[rev-vdW-DF2] Hacac adsorbed on Sc/Si-terminated ScSi(010) (axes c < a < b), Hacac: acetylacetone (enol) (remark: the program warned about an electronic state): d(C_ads–Sc_surf), shortest = 2.45 Å, d(H_ads–Sc_surf), shortest = 2.28 Å, d(O_ads–Sc_surf), shortest = 2.06 Å, d_max(C-C) within the adsorbate = 1.52 Å, maximum C–O bond distance in the adsorbate = 1.49 Å